Computed values

Crystal  Case  Method  Remark  C-H distance in the transition state (breaking bond) [Å]  H-O distance in the transition state (forming bond) [Å]  Magnitude of the transition state's imaginary frequency (rigid slab) [cm-1]  Net Bader charge on the adsorbate in the transition state [e]  Zero-point correction to the forward barrier [eV]
reaction Rh(acac)(cod)* + O* → Rh(cyclo[CCH2CH2CHCHCH2CH2CH])(acac)* + OH* on Rh(211) precovered with 7.9 O per nm²  1.78 nm² cell, acac: acetylacetonate, cod: 1,5-cyclooctadiene  rev-vdW-DF2  the barrier may be too high, as the path starts above the reactants' lowest state; the layer rearranges into a higher form than its reference, and a lower one may exist  1.27  1.48  1166  -0.16  -0.21